Calculated properties

InAu<sub>2</sub>Sb<sub>3</sub> in Imm2, #44 / PET-OMat-S (machine-learned potential) / lowest optical phonon at the zone centre (negative if imaginary): 18.93 cm⁻¹
hcp Cu in P63/mmc / BLYP / lowest optical phonon at the zone centre (negative if imaginary): 89.65 cm⁻¹